Task: estimate the HSE06 (VASP, on relaxed structures) result for antimony diffusing along Si³⁺–O–Si⁴⁺ bridge 19 (bond angle 143°) in SiO₂/Si(110) interface model A strained by -1.2%.
Answer: defect formation energy relative to the atom in c-Si 4.12 eV, site energy difference (final site minus initial site) -1.82 eV and migration barrier 0.196 eV

Task: estimate the PET-MAD (a learned potential) result for Al hopping along Si¹⁺-Si²⁺-O at a Si(110)/SiO2 interface, model A (entry 3: Si-Si 2.31 Å, Si-O-Si 128°).
Answer: defect formation energy relative to the atom in c-Si -0.131 eV and migration barrier 1.61 eV

Q: What does PET-MAD (a learned potential) give for carbon diffusion via the O–Si⁴⁺–O path around site 2 (∠Si–O–Si = 123° and 135°) in model B of the +4.0%-strained Si(001)/SiO₂ interface?
A: The defect formation energy relative to the atom in c-Si is 3.13 eV and the site energy difference (final site minus initial site) is -0.275 eV.

Task: estimate the PET-MAD (a learned potential) result for Si diffusion via Si⁰-Si⁺-O at the -1.0%-strained SiO₂/Si(111) interface (model A, entry 19, d(Si-Si) = 2.30 Å, ∠Si-O-Si = 135°).
Answer: defect formation energy relative to the atom in c-Si 2.90 eV and migration barrier 0.843 eV